crystal & case & theory & remark & O 1s XPS binding energy shift (initial-state approximation) referenced to the mean of all O sites in the defect-free film [eV] & O 1s binding energy shift in the initial-state approximation, relative to the same atom without the defect [eV] \\
\hline
amorphous phase of In-Ga-Zn-O with 2:3:1 cation stoichiometry & O atom (bonded to 2 In, 1 Ga and 1 Zn; 2.87 Å from the defect) at an O vacancy (charge +2; the missing O was bonded to 2 In, 1 Ga and 1 Zn; nearest metals In at 2.3 Å, Zn at 2.3 Å, In at 2.9 Å, Ga at 2.9 Å and Ga at 3.4 Å) & DFT (r2SCAN) & not checked against measurements; a learned potential made the glass; without the cell's charged background, about 0.2 eV higher per unit of positive charge; with the core hole its sign may differ & 0.31 & 0.12 \\
amorphous Ga-Zn oxide (Ga:Zn = 5:1) & O atom (bonded to 2 Ga and 1 Zn; 3.32 Å from the defect) at an O vacancy holding two H (charge 0; as two H on metals; the missing O was bonded to 3 Ga; nearest metals Ga at 1.7 Å, Ga at 1.9 Å, Ga at 2.1 Å, Zn at 2.9 Å and Ga at 3.0 Å) & DFT (r2SCAN) & not checked against measurements; a learned potential made the glass; with the core hole its sign may differ & 0.39 & -0.08 \\